Calculated properties

Within r2SCAN on HSE06 geometries, the Hf<sub>Al</sub>–Zr<sub>Al</sub> complex in wurtzite aluminum nitride (space group P6<sub>3</sub>mc) (charge +1, spin 1/2, about C1 symmetry, nucleus: Al with 4 N at 1.86 to 1.90 Å, 5.4 Å from the atom with the most spin) is found to have an aluminum-27 nuclear quadrupole coupling eQV_zz/h of -3.49 MHz and an atomic spin population (Voronoi partitioning) of 0.005 electrons.
The Mg<sub>Al</sub>–V<sub>Al</sub> complex in theta-alumina (charge -1, spin 3/2, on the Al site with 4 O at a mean 1.77 Å and the Al site with 6 O at a mean 1.93 Å, about Cs symmetry, nucleus: Al with 6 O at 1.80 to 1.99 Å, part of the defect, 6.25 Å from the atom with the most spin) was studied in HSE06 (remark: the ground state is unsure), where its aluminum-27 nuclear quadrupole coupling eQV_zz/h equals -7.24 MHz, its EFG asymmetry (V<sub>xx</sub> − V<sub>yy</sub>)/V<sub>zz</sub> equals 0.45, its atomic spin population (Voronoi partitioning) equals -0.003 electrons, its s-orbital spin population in the atom's PAW sphere equals -0.002 electrons and its local p-channel spin population (PAW-sphere projection) equals -0.003 electrons.